underdense amorphous InGaZnO4 of density 5.53 g/cm³, Zn atom (bonded to 4 O; 2.39 Å from the defect) at interstitial H (charge -1; as a hydroxyl; nearest metals Zn at 2.4 Å, Zn at 2.6 Å, In at 2.8 Å, Zn at 3.2 Å and In at 3.3 Å) by HSE06 on r2SCAN geometries (remark: such values missed their lab check; a learned potential made the glass; metals trap two of the electrons, and in HSE06 such forms are almost never as stable as charge +1) → ⁶⁷Zn C_Q 12.9 MHz